{"compound": "ZrTl6", "space_group": "Fm-3m", "method": "DFT-HSE06", "ΔHf [eV/atom]": 0.09}
{"compound": "Mn6ZnSnN2", "space_group": "P4/mmm", "method": "DFT-r2SCAN", "electronic density of states near the Fermi level (within about 0.2 eV) [states/eV per atom]": 0.473, "degree of spin polarisation around EF [%]": -48.35, "maximum site-projected spin moment [Bohr magnetons]": 3.502}
{"compound": "SbAs3Te6", "space_group": "P21/m", "system": "biaxial ε∥ = +2.4%, (001) plane", "method": "DFT-HSE06", "calculated bandgap energy [eV]": 0.62}
{"compound": "cubic Laves phase Au2Pb", "system": "biaxial ε∥ = -1.5%, (001) plane", "method": "EAM (force field)", "softest optical mode frequency at q = 0 (negative if unstable) [cm^-1]": 44.50}